With DD-RSH-CAM, we obtain for ordered Al₀.₅Ga₀.₅N (#156) (3:3 superlattice) a calculated E_gap of 4.7 eV.
Calculations on HfTaNbC₃ (#156) with rev-vdW-DF2 (remark: doubtful: it includes the strain energy of another functional's geometry) yield a formation energy from the elements of -0.8 eV/atom.
With optPBE-vdW, we obtain for BaCdGaGe₂ (#119) an electronic density of states near the Fermi level (within about 0.2 eV) of 0.444 states/eV per atom.
With DFT-PBEsol, we obtain for NaIO3 (Pmn21) a mass density of 3.845 g/cm3, a mean NN distance of 1.945 Å, a unit-cell parameter a of 5.652 Å, a cell parameter along the b axis of 4.255 Å, a unit-cell edge length c of 7.108 Å and an average Na-site bond length (12 nearest neighbors) of 3.043 Å. Measurements on NaIO3 (orthorhombic, Pnma) find a density of 4.277 g/cm³ (290.65 K).
Calculations on NbCo₃Al₂ (#123) (at 5 GPa) with SevenNet-0 (machine-learned potential) (remark: without LO-TO splitting) yield a highest optical phonon frequency at Γ of 365 cm^-1.
With DFT-PBEsol, we obtain for VPd₂Au (#123) an electronic density of states near the Fermi level (within about 0.2 eV) of 0.844 states/eV per atom and a ⟨v_F⟩ of 4.260 10⁵ m/s.
Calculations on MgS₂ (#205) (ε_biax = -1% in the (001) plane) with r2SCAN0 (remark: doubtful: the step to a band edge, which was taken from another method's bands, may not hold here) yield a calculated E_gap of 4.6 eV.
Calculations on SrZrF₆ (#225) with DFT-PBEsol (remark: without LO-TO splitting) yield a highest optical phonon frequency at Γ of 611 cm^-1.
Calculations on Zr₄MgSiC₂ (#187) with DFT (LDA) yield an electronic density of states near the Fermi level (within about 0.2 eV) of 0.597 states/eV per atom.
With DFT-r2SCAN, we obtain for BiTeF (#186) (ε_biax = +2% in the (0001) plane) a strain perpendicular to the (0001) plane of -2.644 %.
Calculations on TiTaMnPt (F-43m) with TPSS yield an electronic density of states near the Fermi level (within about 0.2 eV) of 1.165 states/eV per atom and a ⟨v_F⟩ of 3.089 10⁵ m/s.
With MS-B86bl, we obtain for K₂PdS₂ (#36) a calculated E_gap of 1.5 eV.